DFT results

compound; space group; case; theory; remark; result
(110) surface of aluminum, initially bare, with 6.7 chlorine atoms added per square nanometer; -; recoil ejection of Cl from the surface, outward normal impulse on an outermost chlorine atom bound to 1 surface aluminum atom, recoil energy 4.793 eV, one trajectory in a 0.90 nm² simulation cell at 0 K; r2SCAN molecular dynamics; -; "potential energy change at 10.3 fs 0.73 eV; potential energy change at 22.6 fs 1.65 eV; potential energy change at 37.05 fs 2.38 eV; potential energy change at 51.19 fs 2.91 eV; potential energy change at 71.23 fs 3.46 eV; potential energy change at 94.31 fs 3.85 eV"
hydroxylated alpha-Al₂O₃ (0001) carrying 15.3 × 10¹⁴ bridging OH/cm²; -; "band of the bend of OH bonded to two Al (mixed with the rock of CH3 bonded to Si; the lower in wavenumber of 2 such; 3 modes per cell) at the reacting site before the step O-SiMe3* + ZnEt2 → O-ZnEt* + SiMe3Et (earlier: SiMe3(NMe2) binds at O-H and loses NMe2 as HNMe2), in-plane cell area of 1.4 nm²"; PBEsol; such values missed their lab check in r2SCAN+rVV10; intensity-weighted harmonic frequency ΣI_iω_i/ΣI_i 799 1/cm
clean Cu(100) single-crystal surface; -; ordered monolayer of the thiol C6H5F9S (R-SH → RS* + ½ H2, R = 1H,1H,2H,2H-perfluorohexyl), molecular coverage 2.25 nm⁻², 1 per periodic cell; rev-vdW-DF2; not checked against measurements; WF of the uncoated surface 4.81 eV
bare (100) surface of TiN; -; ordered monolayer of the alcohol C4H10O (R-OH → RO* + ½ H2, R = butyl), molecular coverage 4.48 nm⁻², 2 per periodic cell; BEEF-vdW on rev-vdW-DF2 geometries; "this kind of calculation missed its lab check; such changes were mostly too negative"; work-function modification Δϕ due to the coating 0.41 eV
amorphous In-Ga oxide (In:Ga = 1:5); -; "Ga atom (bonded to 4 O; to 5 O without the defect; 2.24 Å from the defect) at an O vacancy (charge +2; the missing O was bonded to 3 Ga; nearest metals Ga at 2.2 Å, Ga at 2.3 Å, Ga at 2.3 Å, Ga at 3.4 Å and In at 3.4 Å)"; r2SCAN; "not checked against measurements; a learned potential made the glass; without the cell's charged background, about 0.2 eV higher per unit of positive charge; with the core hole its sign may differ"; "Ga 1s BE shift (initial state only) vs. mean Ga BE of the defect-free film 0.63 eV; initial-state gallium 1s core-electron binding energy minus that of the same atom without the defect 0.72 eV"
Ta₂N (ditantalum nitride); P3̄1m, #162; boron diffusing interstitially, host N pushed off its site and replaced by B in the relaxed initial state; PBEsol on rescaled r2SCAN geometries; "not checked against measurements; the lowest interstitial has a host atom off its site, which may take a high barrier to reach; in the undisturbed crystal it would dissolve less, bind to vacancies more strongly and perhaps move faster; reaching this path from the most stable site may cost more"; "E_m in the (001) plane (w/o ZPE) 2.96 eV; activation energy for migration in the (001) plane including r2SCAN zero-point energy 2.92 eV"
clean α-quartz SiO₂(0001), reconstructed with Si–O–Si bridges; -; "C atom (in C3H9Si; bonded to 3 H and Si; one of 3 alike) of the adsorbed product of the step SiMe3(NMe2) → SiMe3* + NMe2*, adsorption density 0.70 nm⁻²"; HSE06 ΔSCF on r2SCAN+rVV10 geometries; "not checked against measurements; the product may have lower forms"; ΔE_B(C 1s) relative to C bound to one Si and 3 H in gaseous (CH3)3SiN(CH3)2 -0.12 eV
SiF₂* dissociation to SiF* + F* over Si-terminated HfSi(210) (lattice constants b < c < a); -; -; rev-vdW-DF2; -; "TS Si···F distance (bond cleavage) 2.41 Å; ν_imag of the transition state (magnitude, slab frozen) 115 1/cm; net atomic Bader charges summed over the adsorbate in the transition state -0.79 e; zero-point energy contribution to the forward activation barrier -0.02 eV"